Simulation summary

According to r²SCAN, spinel FeSc2S4 has a largest atomic moment of 3.34 μB and a magnetisation of 0.00 T.
According to r2SCAN+U, FeGa(AsO4)2 in C2/m has a largest atomic moment of 3.98 μB, a magnetisation of 0.00 T and a lead of parallel spins over the best other order of -5 meV per magnetic atom.
According to r²SCAN, Fe2Co3Al in P-3m1 has a largest atomic moment of 3.04 μB, a magnetisation of 1.71 T, a size of the spin polarisation at Fermi level of 100 % and a lead of parallel spins over the best other order of 126 meV per magnetic atom.
At the r2SCAN+U level, Ca6CoFe(SeO3)8 in I-4 (remark: the magnetic order is undecided) shows a largest atomic moment of 3.35 μB, a magnetisation of 0.13 T and a lead of parallel spins over the best other order of 0.0 meV per magnetic atom.
At the r²SCAN level, Mn2ThU7N16 in P4/mmm shows a largest atomic moment of 2.48 μB, a magnetisation of 0.00 T and a size of the spin polarisation at Fermi level of 0.00 %.
At the r²SCAN level, KCu2Rh6O12 in C2/m (remark: the magnetic order is undecided) shows a largest atomic moment of 0.48 μB, a magnetisation of 0.13 T, a size of the spin polarisation at Fermi level of 90 % and a lead of parallel spins over the best other order of 0.0 meV per magnetic atom.
At the r²SCAN level, EuMg2Au4 in I4/mmm shows a largest atomic moment of 6.75 μB, a magnetisation of 0.58 T, a size of the spin polarisation at Fermi level of 35 % and a lead of parallel spins over the best other order of 5 meV per magnetic atom.
At the r²SCAN level, Mn2Co3Al in Cmmm shows a largest atomic moment of 2.95 μB, a magnetisation of 1.38 T, a size of the spin polarisation at Fermi level of 67 % and a lead of parallel spins over the best other order of 50 meV per magnetic atom.